First-principles data

anatase TiO2 (I41/amd), Sn on Ti's site
functional: DFT-r2SCAN
remark: this charge state isn't settled
nearest-neighbour Sn–O distance, charge state +2: 1.97 Å
off-center displacement of Sn (charge state +2): 0.07 Å